Simulation summary

| Formula | System | Method | Remark | Result |
|---|---|---|---|---|
| HI* → H* + I* on Si-terminated NbSi2(10-12) with 9.8 Si/nm² preadsorbed | 1.53 nm² cell | RPBE//rev-vdW-DF2 | no saddle, as the path falls straight to the products; the top lies below the separated reactants or products | maximum energy along the proposed path relative to the separately adsorbed products 1.32 eV; highest energy on the proposed pathway, relative to the vapour-phase reactant 0.00 eV |
| the reaction IrH(PF3)4* → IrH(PF3)3* + PF3* on Ir(111) precovered with 5.6 CO per nm² | 1.61 nm² cell | rev-vdW-DF2 | this method missed its lab check on clean surfaces' barriers; no saddle was found on the path | maximum energy along the proposed path relative to the separately adsorbed products 3.59 eV; highest energy on the proposed pathway, relative to the vapour-phase reactant 0.33 eV |
| the reaction MoF6* → MoF5* + F* on Si-terminated tetragonal MoSi2(112) precovered with 14.5 F per nm² | 1.24 nm² cell | RPBE//rev-vdW-DF2 | the surface itself rearranges; the layer rearranges into a lower form than its reference; an adsorbed state may be short-lived; it may split as it lands; the layer has a lower arrangement that the search missed; counts from the reactant's rearranged layer; the top may be too high, as its layer is in a higher form than the reactant's; may include a further rebuilding of the surface; no saddle was found on the path | maximum energy along the proposed path relative to the separately adsorbed products 0.61 eV |
| Al(CH3)3_ad → Al(CH3)2_ad + CH3_ad on Ta-precovered Al3Ta(110) (Al-term., 17.9 Ta_ad/nm²) | 1.4 nm² cell | optB88-vdW//rev-vdW-DF2 | the same calculation in rev-vdW-DF2 missed its lab check on clean surfaces' barriers; no saddle, as the path falls straight to the products | maximum energy along the proposed path relative to the separately adsorbed products 1.03 eV; highest energy on the proposed pathway, relative to the vapour-phase reactant -2.67 eV |
| SiH2Cl2* dissociation to SiH2Cl* + Cl* on the (10-12) face of Si-terminated TaSi2 carrying 7.9 CH3 per nm² | 1.53 nm² cell | RPBE//rev-vdW-DF2 | the surface itself rearranges; the layer has a lower arrangement that the search missed; the layer rearranges into a higher form than its reference, and a lower one may exist; the barrier may be far too high, as the top wasn't joined to the reactant; no saddle, as the path falls straight to the products; further bonds break past the saddle | maximum energy along the proposed path relative to the separately adsorbed products 3.00 eV |
| the reaction SiH4* → SiH3* + H* on Ru(0001) precovered with 1.3 hfac per nm² | 1.59 nm² cell, hfac: hexafluoroacetylacetonate | optB88-vdW//rev-vdW-DF2 | the same calculation in rev-vdW-DF2 missed its lab check on clean surfaces' barriers; no saddle, as the path falls straight to the products; a reactant or product has no intact minimum | maximum energy along the proposed path relative to the separately adsorbed products 0.24 eV; highest energy on the proposed pathway, relative to the vapour-phase reactant -2.72 eV |
| elementary step N2O* → N2* + O* on N(CH3)2-covered Mo(110) with 4.5 preadsorbed N(CH3)2 per nm² | 1.12 nm² cell | RPBE//rev-vdW-DF2 | the barrier may be far too high, as the path may not begin at the reactant's lowest pose; the barrier may be far too high, as the top wasn't joined to the reactant; no saddle, as the path falls straight to the products | maximum energy along the proposed path relative to the separately adsorbed products 3.58 eV |
| the reaction Ni(CH2CHCH2)* → Ni(CH2CCH2)* + H* on Ni-terminated δ-Ni2Si(100) (axes b < a < c) precovered with 8.6 SiCl per nm² | 1.05 nm² cell | optB88-vdW//rev-vdW-DF2 | the same calculation in rev-vdW-DF2 missed its lab check on clean surfaces' barriers; an adsorbed state may be short-lived; the layer has a lower arrangement that the search missed; counts from the reactant's rearranged layer; the top may be too high, as its layer is in a higher form than the reactant's; a lower path may have been missed; no saddle, and the path may rise further | maximum energy along the proposed path relative to the separately adsorbed products 1.91 eV |
| SiH2I2(ads) → SiH2I(ads) + I(ads) on C54 TiSi2(111) (Si termination, CH3CH(CH3)O precoverage 4.4 nm⁻²) | 1.36 nm² cell | r²SCAN+rVV10//rev-vdW-DF2 | the same calculation in rev-vdW-DF2 missed its lab check on clean surfaces' barriers; the surface itself rearranges; the layer rearranges into a higher form than its reference, and a lower one may exist; the layer has a lower arrangement that the search missed; counts from the reactant's rearranged layer; the top may be too high, as its layer is in a higher form than the reactant's; the search may have missed a lower arrangement of the layer; getting through the layer probably has a higher barrier; no saddle, and the path may rise further | maximum energy along the proposed path relative to the separately adsorbed products 1.21 eV |